Calculated properties

Calculations on tetragonal SnCdO₂ (space group P4mm) with vdW-DF2 yield a mean atomic volume of 20.0 Å3/atom.
With WC, we obtain for tetragonal SnGeO₂ (space group P4/nmm) (remark: doubtful: it includes the strain energy of another functional's geometry) an E_f of -1.23 eV/atom.
With r2SCAN meta-GGA, we obtain for tetragonal Ni₄LuP₂ (space group P4₂/mnm) a mean atomic volume of 12.4 Å3/atom.
With DFT-LDA, we obtain for CoNiGeSi (space group P21) (+1.2% uniaxial strain along [100]) a mean density of states in a window of roughly ±0.2 eV centred on EF of 0.484 states/eV per atom.
Calculations on trigonal Mn₅MgS₃Se₃ (space group P3m1) with DFT (PBE) yield a maximum site-projected spin moment of 4.226 μB.
With DFT-LDA, we obtain for orthorhombic Ag₂ClI (space group Amm2) (remark: doubtful: it relaxed to a cell whose proportions differ from the given one's by over 8%; without LO-TO splitting) a top zone-centre optical mode of 168 cm-1.
Calculations on tetragonal Cd₄S₂SeTe (space group P4mm) with optB88-vdW yield a lowest zone-center optical phonon frequency (negative if imaginary) of 23.89 cm-1.
With DFT (PBE), we obtain for orthorhombic TaSc₃O₇ (space group C222₁) (-1% biaxial strain in the (001) plane) an a of 7.231 Å, a b lattice parameter of 10.00 Å, a c lattice constant of 7.195 Å, a calculated density of 5.460 g/cc, an avg. NN distance rNN of 2.026 Å and a shortest Ta–neighbor distance in the first coordination shell of 1.901 Å.
Calculations on theta-Al₂O₃ (+1% biaxial strain in the (001) plane) with rigid-ion Morse (force field) yield a lowest zone-center optical phonon frequency (negative if imaginary) of 180.9 cm-1.
With HSE06 hybrid DFT, we obtain for trigonal Sn₂GeSe₃ (space group P3̄m1) (-1.5% biaxial strain in the (0001) plane) (remark: doubtful: the step to a band edge, which was taken from another method's bands, may not hold here) a computed electronic band gap of 0.00 eV.
Calculations on orthorhombic AlSc₂N₃ (space group Immm) with PET-OMat-S (machine-learned potential) (remark: without LO-TO splitting) yield a top zone-centre optical mode of 613 cm-1.
With HSE06@PBE, we obtain for KAs4O6I (space group P6/mmm) (+1% biaxial strain in the (0001) plane) a computed electronic band gap of 3.19 eV.
Calculations on trigonal AlScYN₃ (space group P3m1) with r2SCAN meta-GGA yield a lowest zone-center optical phonon frequency (negative if imaginary) of 147.2 cm-1.
With HSEsol, we obtain for orthorhombic TiBaO₃ (space group Amm2) (+3.6% biaxial strain in the (001) plane) a computed smallest direct gap of 3.734 eV. Measurements on unstrained TiBaO3 (tetragonal, P4mm) find a smallest direct gap of 3.05 eV (single crystal, 298 K, from k^2 extrapolation, optical absorption edge).
With PET-MAD-S 1.6 (machine-learned potential), we obtain for an isolated sheet of InSe (+3% biaxial strain in its plane) a lowest zone-center optical phonon frequency (negative if imaginary) of 33.00 cm-1.
With EAM (force field), we obtain for PtCu3Al (space group R3m) a mean atomic volume of 13.2 Å3/atom.